{"formula": "MnFe₇", "sg": "I4/mmm", "xc": "PBEsol", "cell volume per atom [A^3/atom]": 10.8}